Simulation summary

pristine TiN(100), reaction Mo(NtBu)2(NMe2)2 → Mo(NtBu)2(NMe2)* + NMe2* (Mo(NtBu)2(NMe2)2 = bis(tert-butylimido)bis(dimethylamido)molybdenum) at a full inhibitor layer of acetic acid (bound by AcOH → C2H3O2* + ½ H2; 5.6 per nm²), less one molecule per cell,, 1.78 nm² periodic slab model | r2SCAN+rVV10 (remark: not checked against measurements) | reaction energy (from the separated reactants to the adsorbed products): 0.02 eV
reaction MoF$_6$* + Al* → MoF$_5$* + AlF* on the Mo(111) surface | r2SCAN+rVV10//rev-vdW-DF2 (remark: this method puts whole depositions too far uphill) | reaction energy (each species adsorbed separately): -2.64 eV
the reaction AlI3* → AlI2* + I* on Al/Ir-terminated IrAl(110) | RPBE//rev-vdW-DF2 (remark: this method puts whole depositions too far uphill) | reaction energy (each species adsorbed separately): -0.06 eV
amorphous Si$_3$N$_4$ with 4.3×10¹⁴ cm⁻² NH$_2$ and 4.3×10¹⁴ cm⁻² NH, reaction Ru(tmm)(CO)3 → Ru(tmm)(CO)2* + CO (Ru(tmm)(CO)3 = tricarbonyl(trimethylenemethane)ruthenium) at a full inhibitor layer of benzenethiol (bound by PhSH + NH2* → C6H5S* + NH3; 3.4 per nm²), less one molecule per cell,, 1.16 nm² periodic slab model | r2SCAN+rVV10 (remark: not checked against measurements; its edge-sharing tetrahedra may be unusually reactive; one patch of a glass that a learned potential made; the slab has a lower form) | reaction energy (from the separated reactants to the adsorbed products): 1.00 eV | reaction energy (from the separated reactants to the separated products): 1.17 eV
bare Ru(0001) surface, reaction Hf(NMe2)4 → Hf(NMe2)3* + NMe2* (Hf(NMe2)4 = tetrakis(dimethylamido)hafnium) at a full inhibitor layer of 1,2,4-triazole (bound by triazole → C2H3N3*; 3.8 per nm²), less one molecule per cell,, 1.57 nm² periodic slab model | r2SCAN+rVV10 (remark: not checked against measurements; the inhibitors move aside, over an unknown barrier) | reaction energy (from the separated reactants to the adsorbed products): -2.13 eV
reaction CH$_2$CH(O)CHC* + O* → CHCH(O)CHC* + OH* on the Ir(111) surface | rev-vdW-DF2 (remark: not checked against measurements) | reaction energy (each species adsorbed separately): 0.63 eV
otherwise clean Si(001) surface in its 2×1 reconstruction under +1.5% in-plane strain, reaction H* + H* → H2(g) (recombinative desorption) at the two atoms of one dimer (Si-H and Si-H), 2.44 nm² simulation cell | r2SCAN+rVV10 (remark: not checked against measurements) | reaction energy (to the separated products): 2.13 eV | reaction energy (to the adsorbed products, before desorption): 2.08 eV | desorption energy of the gaseous product: 0.06 eV
reaction Rh(EtCp)(CO)2* + O* → Rh(cyclo[C(CHCH3)CHCHCHCH])(CO)2* + OH* on Rh(111) | optB88-vdW//rev-vdW-DF2 (remark: this method puts whole depositions too far uphill; a ligand is bound by another atom than usual) | reaction energy (each species adsorbed separately): -0.31 eV
H atom transfer from adsorbed CH$_3$C to the Si-terminated C54-TiSi$_2$(111) surface, leaving CH$_2$C* | optB88-vdW//rev-vdW-DF2 (remark: not checked against measurements) | reaction energy (each species adsorbed separately): 0.18 eV
reaction H$_2$O* + I* → HI* + OH* on the W(110) surface | RPBE//rev-vdW-DF2 (remark: not checked against measurements) | reaction energy (each species adsorbed separately): 1.26 eV
the reaction SiH4* → SiH3* + H* on Si-terminated ZrSi2(021) (axes c < a < b) | rev-vdW-DF2 (remark: not checked against measurements) | reaction energy (each species adsorbed separately): -1.35 eV
bare Si0.5Ge0.5(100), with buckled dimers (p(2×2)), reaction GeH4 → GeH3* + H*, 1.22 nm² cell | rev-vdW-DF2//r2SCAN+rVV10 (remark: not checked against measurements; one random arrangement of the alloy) | reaction energy (from the separated reactants to the adsorbed products): -1.51 eV